First-principles data

Formula & Case & Theory & Remark & Result \\
\hline
SiO₂ on (001) silicon & Si atom (bonded to 1 O at 1.63 Å, 1 F at 1.77 Å and 2 Si at 2.32 Å; bonded to the added F; 1.1 Å into the Si from the interface) at a regular Si-Si bond with added F (charge +1; 0.2 Å into the amorphous SiO2 from the interface) in a stack & r2SCAN ΔSCF on HSE06 geometries & atoms' shifts narrowly missed their lab check; one small model of the interface; the frozen core made Si's shifts 12% too large in test molecules & Si 2p binding energy shift with respect to the same atom without the defect 1.90 eV \\
nitrided SiO2 on 4H-SiC(11-20) & Si atom (bonded to 1 H at 1.43 Å and 3 O at 1.61 to 1.63 Å; bonded to the added H; 1.5 Å into the amorphous SiO2 from the interface) at interstitial H (charge -1; 2.4 Å into the amorphous SiO2 from the interface) in a stack & r2SCAN ΔSCF on HSE06 geometries & atoms' shifts narrowly missed their lab check; one small model of the interface; the frozen core made Si's shifts 12% too large in test molecules; includes this model's interface dipole & Si 2p BE shift (reference: mean peak position inside defect-free 4H-SiC) 1.39 eV \\